Calculated properties

rev-vdW-DF2 predicts that SiCl4(ads) on Ir(111) has a max. Cl-Si bond length (adsorbate) of 2.04 Å.

r2SCAN with half a core hole predicts that an O atom (neighbours Ga at 1.79 Å (which has 4 O), In at 2.08 Å (5 O), In at 2.12 Å (6 O)) in amorphous In-Ga oxide (In:Ga = 3:1) (defect-free, quenched sample 2, 1 eV broadening, energy scale calibrated to ZnO's measured peak) (remark: not checked against measurements; a learned potential made the glass) has a X-ray absorption cross-section σ at O K-edge peak 1 of 2 of 1.07 Mb and a maximum cross-section σ_max of O K-edge absorption peak 2 of 2 of 0.95 Mb.

binary-encounter-Bethe (BEB) theory on Hartree-Fock orbitals with an ωB97M-V threshold gives gaseous Co(CO) (name: carbonylcobalt) (remark: not checked against measurements; Hartree-Fock's electronic state may differ from DFT's; spin-contaminated) a total electron ionization cross section at 8 eV of 0.312 Å², a total electron ionization cross section at 10 eV of 0.856 Å², a total electron ionization cross section at 12 eV of 1.32 Å², a total electron ionization cross section at 15 eV of 1.90 Å², a total electron ionization cross section at 20 eV of 2.78 Å² and a total electron ionization cross section at 30 eV of 4.26 Å².

rev-vdW-DF2 with HSE06 band edges gives interstitial Ti in ScAl7N8 (Cm) (an ordered alloy, with the pure elements as reservoirs) (remark: a lower state may be missing; not checked against measurements) a defect formation enthalpy with the Fermi energy at midgap of 4.23 eV and a defect charge state q (EF at midgap) of 2 e.

RPBE//r2SCAN+rVV10 gives the reaction SiHCl3(g) → SiCl3* + H* (dissociative adsorption) at two neighbouring rebonded atoms at a step's foot (bare Si and bare Si) on clean Si(001)-2×1 with rebonded SB steps (4.73 nm² cell) (remark: r2SCAN+rVV10 missed its lab check on barriers; a structure isn't fully relaxed; its electronic state is in doubt; the steps were kept buckled, though a level form with spins is lower in some methods) an activation barrier from the adsorbed state of 0.17 eV, an apparent activation energy (TS relative to the separated reactants) of 0.39 eV, a ΔE‡_rev of 2.07 eV and an Ea,overall (largest energy increase from any state to a later one) of 0.39 eV.

LAK on r2SCAN geometries predicts that an O atom (bonded to 2 In and 1 Ga; 3.17 Å from the defect) at an O vacancy (charge 0; the missing O was bonded to 3 In and 1 Ga; nearest metals Ga at 1.8 Å, In at 1.8 Å, In at 2.2 Å, In at 2.5 Å and Ga at 3.3 Å) in a-In-Ga-O (cation ratio In:Ga = 1:1) (remark: such values missed their lab check; a learned potential made the glass) has a ¹⁷O C_Q of 5.03 MHz.

r2SCAN+rVV10 predicts that zb-Al0.75Sc0.25N:Si with Si on 12.5% of cation sites and compensating cation vacancies on 4.17% (stress-free, one quasi-random Al28Sc12Si6N48 cell) has an average Bader charge of Al of 2.49 e, an average Bader charge of Sc of 1.87 e, an average Bader charge of Si of 3.14 e and an average Bader charge of N of -2.31 e.

B2GP-PLYP-D3(BJ)//ωB97X-D3(BJ) predicts that the gas-phase dissociative ionization e⁻ + VO(OMe)3 → VO(OMe)2⁺ + OCH3 + 2 e⁻ (remark: not checked against measurements) has a 0 K thermochemical threshold energy of 11.53 eV.

PBEsol at r2SCAN's lattice gives Mn on Ga's site next to interstitial H in wurtzite GaN (P63mc) (charge +1, Cs symmetry, local vibrational mode: the highest of 4, mainly a stretch of N-H) a harmonic vibrational frequency of 3238 cm-1.

r2SCAN-D4//ωB97X-D3(BJ) predicts that the gas-phase dissociative ionization e⁻ + SiMe(OSiH3) → SiMe + SiH3O⁺ (rearranged) + 2 e⁻ (remark: not checked against measurements) has a 0 K thermochemical threshold energy of 11.54 eV.

r²SCAN gives a freestanding 1.12 nm thick membrane with (111) surface orientation, made of AlRh (Pm-3m, no. 221) (13 atomic layers, both faces Al-terminated, 300 K, current along [10-1], by projection on atomic spheres) a layer-resolved ballistic conductance fraction (layer 1 from the top, Al plane) of 4.7 %, a layer-resolved ballistic conductance fraction (layer 2 from the top, Rh plane) of 18.5 %, a layer-resolved ballistic conductance fraction (layer 3 from the top, Al plane) of 2.0 %, a layer-resolved ballistic conductance fraction (layer 4 from the top, Rh plane) of 11.7 %, a layer-resolved ballistic conductance fraction (layer 5 from the top, Al plane) of 1.1 % and a layer-resolved ballistic conductance fraction (layer 6 from the top, Rh plane) of 11.2 %.

HSE06-D3(BJ)//r2SCAN+rVV10 predicts that the reaction SiH3CH3(g) → SiH2CH3* + H* (dissociative adsorption) at the two atoms of one dimer (bare Si and bare Si) on clean Si(001)-2x1, one subsurface Sb just under the site (2.36 nm² cell) (remark: not checked against measurements; its electronic state is in doubt) has a pre-reaction adsorption energy, negative when bound of -0.74 eV and a reaction energy ΔE, separated reactants → product of -2.30 eV.

RPBE//r2SCAN+rVV10 predicts that the reaction H* + H* → H2(g) (recombinative desorption) at neighbouring atoms of two dimers in one row (Si-H and Si-H) on otherwise clean Si0.5Ge0.5(001)-(2×1) coherently strained to Si (−2.0% strain) (2.36 nm² cell) (remark: not checked against measurements; one random arrangement of the alloy) has an E_rxn to fully separated products of 1.31 eV and a reaction energy ΔE before by-product desorption, products adsorbed of 1.45 eV.

HSE06-D3//r2SCAN+rVV10 predicts that MeOH adsorbed on fluorinated monoclinic HfO2(-111), with 18.3 F per nm² (coverage 0.76 per nm², intact) (remark: not checked against measurements; the surface is metastable, as it has a lower form; a bond of the surface opens) has an adsorption energy (negative if bound) of -1.30 eV.

HSE06-D3(BJ)//r2SCAN+rVV10 with a CCSD(T) cluster correction predicts that the etch step (*O)SiF3 + HBr(g) → *OH + SiBrF3(g) (HBr breaking the last Si-O back bond; once the site has reacted with 1 HF) on (0001)-oriented α-quartz (SiO2) with 9.7 × 10¹⁴ geminal surface hydroxyls per cm² (1.44 nm² cell) (remark: not checked against measurements) has an initial-state adsorption energy Ead (negative for binding) of -0.25 eV, an E(separated products) − E(separated reactants) of 0.43 eV, an energy change on forming the adsorbed products from the separated reactants of 0.02 eV and a desorption energy of the gas-phase product of 0.41 eV.

rev-vdW-DF2//r2SCAN+rVV10 gives TiCl4 adsorbed on hydroxylated tetragonal SrTiO3(001), SrO-ended, with 3.3 OH that bridge two Sr and 3.3 lattice OH per nm² (coverage 0.83 per nm², intact) (remark: not checked against measurements; the real surface's reconstruction is left out; the surface is metastable, as it has a lower form; a bond of the surface opens) an adsorption energy (negative if bound) of -3.18 eV.

PBE0-D3(BJ) predicts that the gas-phase reaction GeMe3(NH2) → GeMe2(NH2) + Me has a ΔH_diss(298 K) of the bond of 316.2 kJ/mol and an entropy of reaction, ΔS_rxn (T = 298 K, P = 1 bar) of 158 J/(mol K).

r2SCAN+rVV10 gives a full inhibitor layer of 1-octanethiol (bound by OctSH + OH* → C8H17S* + H2O) on amorphous Al2O3 with 7.2 OH/nm² (1.11 nm² cell, 4.5 molecules per nm²) (remark: one patch of a glass that a learned potential made; the full layer is unfavourable at 200 °C and 100 Pa; the slab has a lower form) an average length of the S–Al bonds anchoring the molecules to the surface of 2.36 Å, an average Bader partial charge of the largest surface-bound fragment of a molecule of -0.78 e and an inhibitor-induced change in the dipole moment of the cell, relative to the uninhibited surface, positive if its positive end points away from the surface of 0.12 e Å.

scalar-relativistic CCSD(T) predicts that an isolated pair of neutral Pd and Ta atoms (lowest electronic state found, relative to the separate atoms) (remark: not checked against measurements) has a potential energy of interaction with the atoms 0.9 Å apart of 382.7 eV and a potential energy of interaction with the atoms 1 Å apart of 229.6 eV.

rev-vdW-DF2//r2SCAN+rVV10 predicts that the removal of one surface atom as SiF4(g) on β-Si3N4(0001) with 0.7 HF/nm² adsorbed on a surface initially bearing 6.0 F/nm² and 6.0 NH/nm² (1.50 nm² cell) (remark: not checked against measurements; an upper bound) has a removal energy at the easiest site found, with any ligands taken from the surface of 5.31 eV.

RPBE predicts that Al substituting for Cu at the coincidence interface of Al-terminated θ-CuAl2(001) with O-terminated α-quartz SiO2(0001) (one antisite atom per 1.08 nm², matched at 3:5 surface cells, rotated by 15°, SiO2 strained by 3.5% and -0.4%) (remark: the same calculation in r2SCAN missed its lab check; an idealized interface, with no sites tried inside the SiO2; the partner has distorted; the conductor would break within itself first; the fracture surfaces are metastable; the bare oxygen-rich face may have a lower form) has a Rice–Wang change in the work of separation per antisite atom on the CuAl2 fracture surface (negative if embrittling) of 0.13 eV.

transition-state theory on rev-vdW-DF2//r2SCAN+rVV10 (no better than guessing on published processes) predicts that the initial uptake of tetrakis(ethylmethylamido)hafnium after the inhibitor aniline (100 Pa; a layer with a one-molecule gap in each cell wherever it stays) on bare tungsten(110) versus amorphous SiO2, OH coverage 4.1 nm⁻² (precursor at 10 Pa) (remark: this method missed its lab check on sticking probabilities; first steps on ideal surfaces, not a film's selectivity; one patch of a glass that a learned potential made; the slab has a lower form; this approach missed its lab check on selectivity; uptake on SiO2 may be too high; uptake on W(110) may be too high) has a log10[uptake rate on W(110) / uptake rate on SiO2] at 150 °C of 0.0, a log10[uptake rate on W(110) / uptake rate on SiO2] at 250 °C of 0.0 and a log10[uptake rate on W(110) / uptake rate on SiO2] at 350 °C of -0.3.

PBE0-D3(BJ)//ωB97X-D3(BJ) predicts that the gas-phase dissociative ionization e⁻ + SiH3(hmds) → SiH3⁺ + hmds + 2 e⁻ (hmds: bis(trimethylsilyl)amido) (remark: not checked against measurements) has a 0 K thermochemical threshold energy of 12.61 eV.

CCSD(T)//ωB97X-D3(BJ) gives the inelastic electron–SnH2Cl collision yielding the anion Cl⁻ and a SnH2⁺ cation made of loosely bound fragments in the gas phase (remark: not checked against measurements) a 0 K thermochemical threshold energy of 7.00 eV.

LAK on r2SCAN geometries gives an O atom (bonded to 2 Ga and 2 Zn; 3.89 Å from the defect) at interstitial H (charge +1; as a hydroxyl; nearest metals Ga at 2.3 Å, Ga at 2.5 Å, Zn at 2.6 Å, In at 2.7 Å and Zn at 3.2 Å) in amorphous phase of In-Ga-Zn-O with 2:2:1 cation stoichiometry (remark: such values missed their lab check; a learned potential made the glass) a ¹⁷O C_Q of -3.04 MHz.

r²SCAN predicts that an O atom (bonded to 3 In; 2.97 Å from the defect) at an O vacancy holding two H (charge +2; as one H on metal and a hydroxyl; the missing O was bonded to 2 Ga and 1 Zn; nearest metals Ga at 2.0 Å, Zn at 2.1 Å, Ga at 2.5 Å, Ga at 3.1 Å and In at 3.4 Å) in InGaZnO4 in the amorphous phase (remark: such values missed their lab check; a learned potential made the glass) has a ¹⁷O C_Q of 5.43 MHz and a quadrupolar asymmetry parameter ηQ of 0.03.

LAK on r2SCAN geometries gives an O atom (bonded to 2 In and 1 Ga; 3.26 Å from the defect) at interstitial H (charge -1; as a hydroxyl; nearest metals In at 2.4 Å, Zn at 2.6 Å, In at 2.8 Å, In at 2.8 Å and In at 3.1 Å) in amorphous phase of In-Ga-Zn-O with 4:1:1 cation stoichiometry (remark: such values missed their lab check; a learned potential made the glass; metals trap two of the electrons, and in HSE06 such forms are almost never as stable as charge +1; includes a lasting rearrangement of the glass; the sign means little, as η is near 1) a ¹⁷O C_Q of 4.52 MHz.

ωB97M-V//ωB97X-D3(BJ) predicts that dissociative ionization of gaseous GeH2(NH3) into GeH(NH3) + H⁺ + 2 e⁻ by electron impact (remark: not checked against measurements) has a 0 K thermochemical threshold energy of 16.46 eV.

r²SCAN predicts that a freestanding 1.06 nm thick membrane with (110) surface orientation, made of AlIr (Pm-3m, no. 221) (5 atomic layers, with 7.9 H atoms/nm² adsorbed in an ordered layer on the top face) has a z(H) − z(highest film atom) of 1.40 Å and a shortest H–Ir adsorbate–substrate distance of 1.61 Å.

r²SCAN gives nitrogen substituting for oxygen in amorphous indium zinc oxide with In:Zn = 2:1 (at an O site originally bonded to In at 2.11 Å, In at 2.14 Å, In at 2.16 Å, Zn at 2.39 Å) (remark: a learned potential made the glass; not checked against measurements, and a related check on crystals missed; one site in one model; in a larger cell the conduction band may take its electrons) an ε(+1/-1) − Ev of 1.05 eV.

r2SCAN+rVV10 gives Ru at the In position in zinc-blende InP (F-43m, no. 216) (remark: this charge state isn't settled) a Q_Bader(Ru), q = -1 of 0.13 e.

harmonic transition-state theory on r2SCAN+rVV10//rev-vdW-DF2 predicts that decomposition of surface-bound CH3C to surface CH3 and a C adatom on Si-terminated tetragonal WSi2(112) (remark: the same calculation in rev-vdW-DF2 missed its lab check on barriers) has a log10 kf(200 °C) in s⁻¹ of -11.8, a log10 kf(300 °C) in s⁻¹ of -7.4 and a log10 kf(400 °C) in s⁻¹ of -4.3.